First-principles data

- WCo2 (space group Fd-3m): r²SCAN elastic constant C44 91.08 GPa, largest spin moment on one atom 1.813 μB, Poisson's ratio (Hill average) 0.336, longitudinal speed of sound in a polycrystal 5.061 km/s, transverse speed of sound in a polycrystal 2.516 km/s, elastic Debye temperature 364.4 K
- Pb3Cd2Se5 (space group R-3m): SevenNet-0 (machine-learned potential) elastic constant C44 25.37 GPa, Poisson's ratio (Hill average) 0.333, longitudinal speed of sound in a polycrystal 3.172 km/s, transverse speed of sound in a polycrystal 1.589 km/s, elastic Debye temperature 176.1 K
- Ti3MoCo4 (space group R-3m): PET-OMat-S (machine-learned potential) elastic constant C44 54.80 GPa, Poisson's ratio (Hill average) 0.340, longitudinal speed of sound in a polycrystal 5.723 km/s, transverse speed of sound in a polycrystal 2.817 km/s, elastic Debye temperature 396.8 K
- Au5Cu3 (space group I4mm): EAM (force field) elastic constant C44 58.90 GPa, Poisson's ratio (Hill average) 0.396, longitudinal speed of sound in a polycrystal 3.433 km/s, transverse speed of sound in a polycrystal 1.425 km/s, elastic Debye temperature 194.0 K
- Nb2MoCrN4 (space group P-6m2): SevenNet-l3i5 (machine-learned potential) elastic constant C44 12.98 GPa, Poisson's ratio (Hill average) 0.430, longitudinal speed of sound in a polycrystal 6.821 km/s, transverse speed of sound in a polycrystal 2.385 km/s, elastic Debye temperature 366.7 K
- Nb4Si3 (space group I4/mmm): PET-OMat-S (machine-learned potential) elastic constant C44 48.44 GPa, Poisson's ratio (Hill average) 0.324, longitudinal speed of sound in a polycrystal 6.259 km/s, transverse speed of sound in a polycrystal 3.195 km/s, elastic Debye temperature 420.6 K
- Nb7W (space group I4/mmm): PET-OMat-S (machine-learned potential) elastic constant C44 1.48 GPa, Poisson's ratio (Hill average) 0.473, longitudinal speed of sound in a polycrystal 4.510 km/s, transverse speed of sound in a polycrystal 1.017 km/s, elastic Debye temperature 132.1 K
- Ag2CaGe (space group Fm-3m): vdW-DF-C09 elastic constant C44 37.24 GPa, Poisson's ratio (Hill average) 0.422
- Zr3NbAl2C2 (space group P3m1), on the lattice of Zr3NbIn2C2: MACE-MPA-0 (machine-learned potential) elastic constant C44 66.57 GPa, Poisson's ratio (Hill average) 0.210, longitudinal speed of sound in a polycrystal 6.142 km/s, transverse speed of sound in a polycrystal 3.723 km/s, elastic Debye temperature 469.5 K
- Pt2SeO (space group P4/mmm): PBEsol elastic constant C44 -5.84 GPa
- HfPdAuAl (space group F-43m): HISS elastic constant C44 28.55 GPa, Poisson's ratio (Hill average) 0.439, longitudinal speed of sound in a polycrystal 3.942 km/s, transverse speed of sound in a polycrystal 1.304 km/s, elastic Debye temperature 171.8 K
- MgLa2SiO6 (space group R-3): MACE-MPA-0 (machine-learned potential) elastic constant C44 89.45 GPa, Poisson's ratio (Hill average) 0.279, longitudinal speed of sound in a polycrystal 6.776 km/s, transverse speed of sound in a polycrystal 3.750 km/s, elastic Debye temperature 554.1 K
- Rh3Al3Si (space group R-3m): PET-OMat-S (machine-learned potential) elastic constant C44 46.79 GPa, Poisson's ratio (Hill average) 0.361, longitudinal speed of sound in a polycrystal 6.015 km/s, transverse speed of sound in a polycrystal 2.809 km/s, elastic Debye temperature 383.6 K
- ordered Cs0.5Rb0.5LiTe (space group P4mm): MACE-MPA-0 (machine-learned potential) elastic constant C44 8.27 GPa, Poisson's ratio (Hill average) 0.224, longitudinal speed of sound in a polycrystal 2.807 km/s, transverse speed of sound in a polycrystal 1.674 km/s, elastic Debye temperature 169.1 K
- Cd5HgS3Se3 (space group P3m1): Stillinger-Weber (force field) elastic constant C44 30.13 GPa, Poisson's ratio (Hill average) 0.261, longitudinal speed of sound in a polycrystal 4.202 km/s, transverse speed of sound in a polycrystal 2.391 km/s, elastic Debye temperature 266.1 K
- DyAgSe2 (space group R-3m): MACE-MPA-0 (machine-learned potential) elastic constant C44 4.44 GPa, Poisson's ratio (Hill average) 0.386
- Sc2RhCu (space group Fm-3m): r²SCAN elastic constant C44 48.34 GPa, Poisson's ratio (Hill average) 0.340, longitudinal speed of sound in a polycrystal 5.301 km/s, transverse speed of sound in a polycrystal 2.610 km/s, elastic Debye temperature 340.8 K
- Sr3LaAg4 (space group R-3m): PET-OMAD-S (machine-learned potential) elastic constant C44 15.60 GPa, Poisson's ratio (Hill average) 0.300, longitudinal speed of sound in a polycrystal 3.070 km/s, transverse speed of sound in a polycrystal 1.640 km/s, elastic Debye temperature 179.8 K
- Al5P4As (space group R-3m): MACE-MPA-0 (machine-learned potential) elastic constant C44 50.87 GPa, Poisson's ratio (Hill average) 0.287, longitudinal speed of sound in a polycrystal 6.855 km/s, transverse speed of sound in a polycrystal 3.745 km/s, elastic Debye temperature 487.1 K
- Ti4InCN2 (space group P-6m2): GFN1-xTB (tight binding) elastic constant C44 123.3 GPa, Poisson's ratio (Hill average) 0.264, longitudinal speed of sound in a polycrystal 7.770 km/s, transverse speed of sound in a polycrystal 4.399 km/s, elastic Debye temperature 672.2 K
- CrCo5 (space group P4/mmm): MEAM (force field) elastic constant C44 76.49 GPa, Poisson's ratio (Hill average) 0.337, longitudinal speed of sound in a polycrystal 5.810 km/s, transverse speed of sound in a polycrystal 2.881 km/s, elastic Debye temperature 430.9 K
- AgIn3N2Se2 (space group P-4m2): MACE-MPA-0 (machine-learned potential) elastic constant C44 21.16 GPa, Poisson's ratio (Hill average) 0.361, longitudinal speed of sound in a polycrystal 4.076 km/s, transverse speed of sound in a polycrystal 1.901 km/s, elastic Debye temperature 228.8 K
- VWSiC3 (space group P3m1): PET-MAD-S 1.6 (machine-learned potential) elastic constant C44 65.73 GPa, Poisson's ratio (Hill average) 0.329, longitudinal speed of sound in a polycrystal 6.866 km/s, transverse speed of sound in a polycrystal 3.465 km/s, elastic Debye temperature 513.4 K
- BeZn2SeTe2 (space group P3m1): PET-OMAD-S (machine-learned potential) elastic constant C44 24.41 GPa, Poisson's ratio (Hill average) 0.280, longitudinal speed of sound in a polycrystal 4.139 km/s, transverse speed of sound in a polycrystal 2.287 km/s, elastic Debye temperature 262.6 K
- In6AlAs6P (space group R3m): SevenNet-l3i5 (machine-learned potential) elastic constant C44 20.40 GPa, Poisson's ratio (Hill average) 0.304, Vickers hardness (empirical estimate) 3.528 GPa, longitudinal speed of sound in a polycrystal 4.071 km/s, transverse speed of sound in a polycrystal 2.159 km/s, elastic Debye temperature 235.7 K
- In4AsSb3 (space group I-42m): r²SCAN elastic constant C44 31.03 GPa, Poisson's ratio (Hill average) 0.282, Vickers hardness (empirical estimate) 3.572 GPa, longitudinal speed of sound in a polycrystal 3.737 km/s, transverse speed of sound in a polycrystal 2.059 km/s, elastic Debye temperature 212.0 K
- HgCuSSe (space group P3m1): PET-OMat-S (machine-learned potential) elastic constant C44 10.08 GPa, Poisson's ratio (Hill average) 0.395, longitudinal speed of sound in a polycrystal 3.335 km/s, transverse speed of sound in a polycrystal 1.391 km/s, elastic Debye temperature 163.3 K
- NbCoCu4 (space group F-43m), on the lattice of NbIrCu4: r²SCAN elastic constant C44 74.58 GPa, largest spin moment on one atom 1.728 μB, Poisson's ratio (Hill average) 0.300, longitudinal speed of sound in a polycrystal 5.438 km/s, transverse speed of sound in a polycrystal 2.907 km/s, elastic Debye temperature 415.1 K
- NiRuCu6 (space group P4/mmm): PET-OMat-S (machine-learned potential) elastic constant C44 96.54 GPa, Poisson's ratio (Hill average) 0.364, longitudinal speed of sound in a polycrystal 5.002 km/s, transverse speed of sound in a polycrystal 2.313 km/s, elastic Debye temperature 338.6 K
- NbIrGe (space group P-42m): PET-OMat-S (machine-learned potential) elastic constant C44 60.39 GPa, Poisson's ratio (Hill average) 0.338, longitudinal speed of sound in a polycrystal 4.863 km/s, transverse speed of sound in a polycrystal 2.408 km/s, elastic Debye temperature 303.2 K
- TaWCo4 (space group P-3m1): PBEsol elastic constant C44 96.54 GPa, Poisson's ratio (Hill average) 0.308, longitudinal speed of sound in a polycrystal 5.801 km/s, transverse speed of sound in a polycrystal 3.058 km/s, elastic Debye temperature 445.8 K
- Hf4MnPd3 (space group P4/mmm), on the lattice of Ti4MnPd3: PET-OMat-S (machine-learned potential) elastic constant C44 93.27 GPa, Poisson's ratio (Hill average) 0.386, longitudinal speed of sound in a polycrystal 4.911 km/s, transverse speed of sound in a polycrystal 2.116 km/s, elastic Debye temperature 287.8 K